A carbon atom occupying a nitrogen lattice site (site 4 of 4) in Ta4Nb3N7 (P-6m2) (doped with 14.3% carbon) was studied in DFT-HSE06, where its calculated HOMO-LUMO energy gap ΔEHL equals 0.000 eV. Within DFT-PBEsol, a neutral niobium vacancy (site 1 of 2) in MgGeNb2O8 (Cm) (36 atoms per supercell) is found to have a calculated HOMO-LUMO energy gap ΔEHL of 0.056 eV. Within RS-DDH, a tin atom occupying an antimony lattice site (site 2 of 2) in GeSbF5 (P1) (on 1 of 4 sublattice sites) is found to have a calculated HOMO-LUMO energy gap ΔEHL of 2.932 eV, a net spin magnetization integrated over the cell of 1 Bohr magnetons and a maximum spin magnetic moment on a single atom of 0.527 Bohr magnetons. Within DFT-PBEsol, Ca2GeP2 (Cmc21) is found to have a calculated HOMO-LUMO energy gap ΔEHL of 0.064 eV. Within mTASK, a silicon atom occupying an oxygen lattice site (6-fold site) in Ba3SrNb2O9 (P-3m1) (on 1 of 18 sublattice sites) (remark: doubtful: the moment doesn't fit the electron count, so bands are partly filled on this k-mesh) is found to have a calculated HOMO-LUMO energy gap ΔEHL of 0.000 eV. Within DFT-PBEsol, a neutral sulfur vacancy (site 3 of 5) in Pb7S5SeTe (Imm2) (28 atoms per supercell) is found to have a calculated HOMO-LUMO energy gap ΔEHL of 0.190 eV. YSc3C2S2 (P3m1) was studied in DFT-r2SCAN, where its calculated HOMO-LUMO energy gap ΔEHL equals 0.099 eV. A selenium atom occupying a phosphorus lattice site (site 2 of 2) in In3PSb2 (P3m1) (on 1 of 6 sublattice sites) was studied in DFT-PBEsol, where its calculated HOMO-LUMO energy gap ΔEHL equals 0.000 eV. A neutral phosphorus vacancy (next to 4 In) in In3GaP3As (Amm2) (32 atoms per supercell) was studied in DFT-HSE06, where its calculated HOMO-LUMO energy gap ΔEHL equals 0.000 eV. Within DD-r2SCANH, a gold atom occupying a zinc lattice site (site 2 of 3) in Cd3Zn3Se5Te (P3m1) (on 1 of 12 sublattice sites) is found to have a calculated HOMO-LUMO energy gap ΔEHL of 0.000 eV. A cadmium atom occupying a copper lattice site (site 1 of 2) in kesterite-type Cu2ZnSnSe4 (on 1 of 8 sublattice sites) was studied in DFT-HSE06, where its calculated HOMO-LUMO energy gap ΔEHL equals 0.000 eV. Within DFT-HSE06, an iridium atom occupying a tantalum lattice site in rhombohedral Ba2BiTaO6 (on 1 of 4 sublattice sites) is found to have a calculated HOMO-LUMO energy gap ΔEHL of 1.299 eV, a net spin magnetization integrated over the cell of 2 Bohr magnetons and a maximum spin magnetic moment on a single atom of 1.088 Bohr magnetons. Within rVV10, an antimony atom occupying a sulfur lattice site (site 1 of 4) in Pt5S8Se2 (P-3m1) (on 1 of 24 sublattice sites) is found to have a calculated HOMO-LUMO energy gap ΔEHL of 0.000 eV. Within DFT-HSE06, V substituting for Sc in 2H-ScCuO2 (P63/mmc) (1 in 8) is found to have a calculated HOMO-LUMO energy gap ΔEHL of 2.835 eV, a net spin magnetization integrated over the cell of 2 Bohr magnetons and a maximum spin magnetic moment on a single atom of 1.872 Bohr magnetons. SnGe5Si2 (I-4) was studied in DFT-PBEsol, where its calculated HOMO-LUMO energy gap ΔEHL equals 0.137 eV. A ruthenium atom occupying a tantalum lattice site in M'-type GdTaO4 (on 1 of 4 sublattice sites) was studied in DFT-r2SCAN, where its calculated HOMO-LUMO energy gap ΔEHL equals 1.168 eV. A lead atom occupying a tin lattice site in Cu2HgSnTe4 (I-42m) (on 1 of 4 sublattice sites) was studied in DFT-r2SCAN, where its calculated HOMO-LUMO energy gap ΔEHL equals 0.000 eV. Within DFT-HSE06, an indium atom occupying a lead lattice site (site 1 of 3) in Pb3Sn2Se4Te (Cm) (on 1 of 9 sublattice sites) is found to have a calculated HOMO-LUMO energy gap ΔEHL of 0.000 eV. An aluminum atom occupying a germanium lattice site (site 9 of 9) in Sn7Ge9 (P1) (on 1 of 18 sublattice sites) was studied in DFT-PBEsol, where its calculated HOMO-LUMO energy gap ΔEHL equals 0.000 eV. Within DSH, a neutral lithium interstitial defect in CaFeGaO4 (Cmcm) (28 atoms per supercell) is found to have a calculated HOMO-LUMO energy gap ΔEHL of 2.968 eV, a net spin magnetization integrated over the cell of 1 Bohr magnetons and a maximum spin magnetic moment on a single atom of 4.224 Bohr magnetons. A neutral S vacancy (site 4 of 7) in Mg3Pb5S7Se (Cm) (48-atom cell) was studied in DFT-HSE06, where its calculated HOMO-LUMO energy gap ΔEHL equals 0.000 eV. A neutral zinc-on-tellurium antisite in Cd3ZnS3Te (P3m1) (32 atoms per supercell) was studied in DFT-PBEsol, where its calculated HOMO-LUMO energy gap ΔEHL equals 0.000 eV. Within DFT-HSE06, a zirconium atom occupying a copper lattice site in CuBC4N4 (P-43m) (on 1 of 4 sublattice sites) (remark: doubtful: the run may have ended in a false, metastable or unconverged electronic or spin state) is found to have a calculated HOMO-LUMO energy gap ΔEHL of 0.310 eV. A cesium atom occupying a potassium lattice site in KFeFCl2 (P4/mmm) (on 1 of 6 sublattice sites) was studied in HSE12, where its calculated HOMO-LUMO energy gap ΔEHL equals 4.992 eV, its net spin magnetization integrated over the cell equals 0.000 Bohr magnetons and its maximum spin magnetic moment on a single atom equals 3.690 Bohr magnetons. A neutral nitrogen interstitial in In3N2P (P1) (24 atoms per supercell) was studied in DFT-HSE06 (remark: doubtful: the moment doesn't fit the electron count, so bands are partly filled on this k-mesh), where its calculated HOMO-LUMO energy gap ΔEHL equals 0.000 eV, its net spin magnetization integrated over the cell equals 1.25 Bohr magnetons and its maximum spin magnetic moment on a single atom equals 0.312 Bohr magnetons. A neutral lithium interstitial in LiLa2FeO6 (R-3) (40 atoms per supercell) was studied in DFT-r2SCAN (remark: not the ground state), where its calculated HOMO-LUMO energy gap ΔEHL equals 0.000 eV. Within DFT-HSE06, a gold atom occupying a tellurium lattice site (3-fold site) in β-As2Te3 (on 1 of 21 sublattice sites) is found to have a calculated HOMO-LUMO energy gap ΔEHL of 0.000 eV. A chromium atom occupying a zinc lattice site in Zn2SiO4 (I-42d) (on 1 of 12 sublattice sites) was studied in WC, where its calculated HOMO-LUMO energy gap ΔEHL equals 0.203 eV. Within DD-r2SCANH, Mn substituting for Nb (site 1 of 2) in Nb3Ni5Sb5 (C2) (1 in 6) (remark: doubtful: the moment doesn't fit the electron count, so bands are partly filled on this k-mesh) is found to have a calculated HOMO-LUMO energy gap ΔEHL of 0.000 eV, a net spin magnetization integrated over the cell of 3 Bohr magnetons and a maximum spin magnetic moment on a single atom of 3.970 Bohr magnetons. A neutral selenium-on-tellurium antisite (site 2 of 4) in Hg6ZnSe3Te4 (Cm) (42 atoms per supercell) was studied in HISS+SOC, where its calculated HOMO-LUMO energy gap ΔEHL equals 0.094 eV. Within DFT (LDA), an antimony atom occupying a selenium lattice site in NbSeI3 (C2/c) (on 1 of 8 sublattice sites) is found to have a calculated HOMO-LUMO energy gap ΔEHL of 0.098 eV. Within DFT-PBEsol, inverse spinel CuGa2O4 (Imma) is found to have a calculated HOMO-LUMO energy gap ΔEHL of 0.032 eV.